| compound | space group | case | method | result |
|---|---|---|---|---|
| Li₂Rh₂B | P4/mbm | - | DFT (r2SCAN) | calculated band-gap energy 0.00 eV |
| Ho₅Zr₃Ir₂Al₂ | F4̄3m | - | DFT (r2SCAN) | formation energy -0.52 eV/atom |
| Cd₂SnGeP₄ | I4̄ | - | hybrid DFT (HSE06) | calculated band-gap energy 1.40 eV |
| V3N2 | R-3c | - | DFT (r2SCAN) | B0 300 GPa |
| Pr₂PdSn₆ | Cmmm | (111)-oriented surface | DFT (r2SCAN) | E_vac − EF 3.77 eV |
| Mn₂SiO₄ | Pnma | (100)-oriented surface | DFT (r2SCAN) | ionisation energy 4.16 eV |
| Li5CuSi3O9 | P21 | - | DFT (r2SCAN) | density 2.99 g/cm3; signed distance to the hull of all other phases (positive above) 41 meV atom⁻¹; atomisation energy per atom 5.39 eV/atom |
| Na2MgRuH6 | Fm-3m | - | DFT (r2SCAN) | shear modulus G 48 GPa; E 115 GPa |